First-principles data

Q: What does HSE06 hybrid DFT give for spinel VMg2O4?
A: The largest on-site spin moment is 0.815 Bohr magnetons.